crystal  symmetry  system  functional  result
CaYSe2F  P4/nmm, No. 129  neutral yttrium-on-calcium antisite (Y_Ca), 30-atom host supercell  HSE06  calculated widest DOS gap near the Fermi level EF 0.505 eV; calculated occupied-unoccupied gap 0.000 eV
PbB2Se4  I422, No. 97  phosphorus at the selenium position (P_Se), 1 of 16 replaced  HSE06  calculated widest DOS gap near the Fermi level EF 1.445 eV; calculated occupied-unoccupied gap 0.461 eV; total magnetization of the cell 1 Bohr magnetons; maximum site-projected spin moment 0.247 Bohr magnetons